[LAK + Boltzmann transport with a constant mean free path] Ca2Pt2Cd [Immm, no. 71], r2SCAN-relaxed structure, a < b < c (remark: the same calculation in r2SCAN missed its lab check): apparent carrier concentration from the magnitude of the mean Hall coefficient at 295 K = 4.28 ×10²² cm⁻³, Hall mobility per nm of mean free path at 295 K = 0.993 cm2/V·s
[optB88-vdW//rev-vdW-DF2] CH3CHCH2* dissociation to CH3CCH2* + H* at the (0001) surface of cobalt (remark: the same calculation in rev-vdW-DF2 missed its lab check): transition-state energy relative to the adsorbed reactant = 0.60 eV, TS energy vs. gas-phase reactant = -0.46 eV
[r²SCAN+rVV10] hydroxylated low-cristobalite SiO2(101) with 4.9 non-geminal silanols per nm², etch step (*O)3Si(OH) + FNO(g) → (*O)3SiF + OH(NO)(g) (FNO replacing OH), cell area 1.63 nm²: length of the newly formed Si-F bond in the product = 1.57 Å
[r²SCAN ΔSCF on r²SCAN+rVV10 geometries] bare (0001)-oriented β-Si3N4 surface, surface Si atom (bonded to 3 N, and to C of the adsorbate; 0.2 Å below the adsorbate-free surface's top heavy atom) beside intact adsorbed InMe3, areal coverage of 0.67 per square nanometer (remark: its lab check passed, but had no case like this; the surface is metastable, as it has a lower form; partly dissociated, with a bond stretched by over 18%; at best metastable, as a reacted form is lower): Si 2p3/2 XPS binding energy referred to the vacuum level of the surface before adsorption and calibrated to a single measured peak = 106.06 eV, Si 2p3/2 binding energy shift relative to the substrate peak = -0.75 eV, Si 2p3/2 initial-state shift vs. the substrate line = -0.77 eV, final-state relaxation term in BE(Si 2p3/2) − BE(substrate Si 2p3/2) = 0.02 eV
[r²SCAN+rVV10] methanol/Ta(110) adsorption system with a clean substrate surface, adsorbed without dissociation, 0.81/nm² (remark: this method missed its lab check; at best metastable, as a reacted form is lower in r2SCAN+rVV10): binding energy to the surface (negative if bound) = -1.11 eV
[scalar-relativistic MP2] two-atom system of uncharged Sr and Rh in free space, lowest state found, E(AB) − E(A) − E(B) (remark: not checked against measurements): potential energy of interaction with the atoms 0.45 Å apart = 3486.1 eV, potential energy of interaction with the atoms 0.5 Å apart = 2501.8 eV, potential energy of interaction with the atoms 0.6 Å apart = 1401.4 eV, potential energy of interaction with the atoms 0.7 Å apart = 841.7 eV, potential energy of interaction with the atoms 0.8 Å apart = 513.6 eV, potential energy of interaction with the atoms 0.9 Å apart = 309.2 eV
[LDA on r²SCAN+rVV10 geometries] Li in place of Zn at the 180° domain wall on (10-10) in wurtzite ZnO, the zigzag inversion boundary IDB*, charge -1, one defect per 101 Å² of wall, wall moving held flat (remark: not checked against measurements): intrinsic domain-wall motion barrier (no defect) for the same wall area = 1.590 eV
[ωB97M-V//ωB97X-D3(BJ)] gas-phase dissociative electron attachment e⁻ + HfCp2Br → HfCp2 + Br⁻ (remark: not checked against measurements; a ground state's spin is unsure): thermodynamic threshold energy at 0 K = 1.57 eV
[RPBE on rescaled r²SCAN geometries] RuSi [Pm-3m, no. 221], interstitial C, minimum-energy position, 2 Si and 4 Ru around C, diamond as the C reservoir (remark: not checked against measurements): heat of solution without zero-point correction = 3.27 eV
[DFT (r2SCAN)] amorphous mixed oxide of indium, gallium and zinc in the atomic proportions 5:1:6, Zn atom (neighbours O at 1.90, 1.98 and 2.00 Å; nearest metal Zn at 2.80 Å; 1.89 Å from the defect) with the most spin in its sphere at an O vacancy holding one H (charge 0; as H on metal; the missing O was bonded to 1 In and 3 Zn; nearest metals Zn at 1.9 Å, Zn at 2.0 Å, In at 2.2 Å, Zn at 2.2 Å and Zn at 3.1 Å) (remark: not checked against measurements; a learned potential made the glass; it may ionize in a larger cell; the isotropic part lacks core polarization; this form is never the stable one in HSE06): A_iso(⁶⁷Zn) = 249 MHz, principal ⁶⁷Zn hyperfine coupling constant of smallest magnitude = 240 MHz, intermediate-magnitude ⁶⁷Zn A-tensor principal component = 242 MHz, principal ⁶⁷Zn HFCC (largest in magnitude) = 265 MHz
[r²SCAN + T-matrix and Boltzmann transport] 3C-SiC [F-43m, no. 216], substitutional Ta impurity at the C site, charge state +1, off-center Ta, free-carrier scattering neglected, defect concentration 1×10²⁰ cm⁻³ (remark: this method missed its lab check on dopants that give free carriers; the defect's scattering is probably a little low; may not be converged in the phonon mesh): 300 K lattice thermal conductivity with phonon MFPs boundary-limited to 20 nm = 25.2 W/m·K, 300 K lattice thermal conductivity with phonon MFPs boundary-limited to 100 nm = 46.6 W/m·K, 300 K lattice thermal conductivity with phonon MFPs boundary-limited to 1000 nm = 65.3 W/m·K
[DFT-PBEsol] polar orthorhombic (Pca21) Hf0.5Zr0.5O2 with Ti on 6.25% of the cation sites, (111) film at -3% biaxial strain, one quasi-random Hf15Zr15Ti2O64 cell, uniform polarization reversal through the tetragonal structure (remark: the same calculation in r2SCAN+rVV10 missed its lab check; real films switch at far lower fields): Ec,int from the path's maximum slope, forward direction = 10.7 MV/cm, intrinsic coercive field from max. dE/dP along the path, backward switching = 10.7 MV/cm
[a mean-field microkinetic model on rev-vdW-DF2 (worse than guessing on published processes)] thermally activated rhodium ALD on (111)-oriented Rh with (η5-C5H4Et)Rh(1,5-cod), O3 and H2 dosed in that order, doses: 10 Pa for 2 s then 100 Pa for 10 s then 100 Pa for 10 s, with 5 s purges, cod: 1,5-cyclooctadiene (remark: this model missed its lab check; the model has no sink for the precursor's carbon, so any that stays limits growth; no growth of Rh; that may be false, as this functional puts deposition too far uphill): net Rh GPC at 100 °C = 0.00 atoms/nm²
[r²SCAN ΔSCF on r²SCAN+rVV10 geometries] Mo(110) slab with a p(2×1) array of O adatoms in threefold-coordinated hollows (½ monolayer), O atom (bonded to C; O-C 1.14 Å; one of 3 alike) of intact adsorbed Mo(CO)6, areal coverage of 0.89 per square nanometer (remark: not checked against measurements; at best metastable, as a reacted form is lower): core-level shift (CLS) of O 1s, after addition of the surface's pre-adsorption work function, with respect to O bound to C in the free hexacarbonylmolybdenum(0) molecule = -1.92 eV, initial-state part of the O 1s shift (relative to O bonded to C in gaseous hexacarbonylmolybdenum, after adding the adsorbate-free surface's work function) = -0.16 eV, final-state (screening) part of the O 1s shift (relative to O bonded to C in gaseous hexacarbonylmolybdenum, after adding the adsorbate-free surface's work function) = -1.76 eV
[hybrid DFT (HSE06)] MgO [Fm-3m], Cl on O's site next to a vacancy of O, in the lowest form on its migration path (remark: a rival form or path lies close; not checked against measurements): lowest principal value of the force dipole tensor at defect charge q = +1, Fermi level at the top of the valence band (positive when it dilates the crystal) = 14.0 eV, median eigenvalue of Pij for q = +1 and EF = Ev (positive = lattice expansion) = 17.1 eV, most positive principal value of the elastic dipole tensor for charge state +1, Fermi level pinned at the VBM (positive for an expansive defect) = 17.1 eV
[DFT (r2SCAN)] amorphous mixed oxide of indium, gallium and zinc in the atomic proportions 3:1:2, O atom (bonded to 1 In and 3 Zn at 1.89 to 2.29 Å), melt-quench model no. 4, without defects (remark: such values missed their lab check; a learned potential made the glass): ¹⁷O C_Q = -3.88 MHz, asymmetry parameter η of the electric field gradient tensor = 0.24